DFT results

## ScAlN2 in Pna21, #33
a search for surface states (r2SCAN) results
remark: may differ on a face or cut of like energy
calculated reach of empty surface states into the gap: 0.57 eV
calculated reach of filled surface states into the gap: 0.25 eV
calculated part of the gap that surface states fill: 0.81 eV

## ZnInAsTe in R3m, #160
a search for surface states (r2SCAN) results
remark: may differ on a face or cut of like energy; a narrow gap among heavy atoms, without spin-orbit coupling
calculated reach of empty surface states into the gap: 0.00 eV
calculated reach of filled surface states into the gap: 0.05 eV
calculated part of the gap that surface states fill: 0.05 eV

## InGa2N3 in Cmc21, #36
a search for surface states (r2SCAN) results
remark: may differ on a face or cut of like energy
calculated reach of empty surface states into the gap: 0.09 eV
calculated reach of filled surface states into the gap: 0.10 eV
calculated part of the gap that surface states fill: 0.20 eV

## La2MgGeO6 in R-3, #148
a search for surface states (r2SCAN) results
remark: may differ on a face or cut of like energy
calculated reach of empty surface states into the gap: 0.77 eV
calculated reach of filled surface states into the gap: 0.30 eV
calculated part of the gap that surface states fill: 1.07 eV